Simulation summary

At the GGA-PBEsol level, Na2SnCSiO7 (P21/m) shows a theoretical VBM–CBM gap of 3.23 eV.
At the rev-vdW-DF2 level, MoNb3Se6Te2 (Pm, no. 6) shows a theoretical VBM–CBM gap of 0.00 eV.
According to GGA-PBE, BaAl2ZrO6 (P21/m) has a theoretical VBM–CBM gap of 2.15 eV.
According to HSE06@PBE, wurtzite CdS (uniaxial strain ε = +2% along [11-20]) has a theoretical VBM–CBM gap of 2.08 eV. Experimentally, unstrained CdS (P63mc) has a band gap of 2.4 eV (295 K).
At the HSE06@PBE level, Y3NbO7 (Cmmm) shows a theoretical VBM–CBM gap of 4.73 eV.
At the DFT-LDA level, CdPbSe2 (P3m1, no. 156) shows a theoretical VBM–CBM gap of 0.81 eV.
At the r²SCANh level, Ba2TiSnO6 (Fm-3m) (+1.2% biaxial strain in the (001) plane) shows a theoretical VBM–CBM gap of 4.11 eV.
At the GGA-PBEsol level, As2In6P3Sb (P-4m2, no. 115) (uniaxial strain ε = -2.4% along [110]) shows a theoretical VBM–CBM gap of 0.00 eV.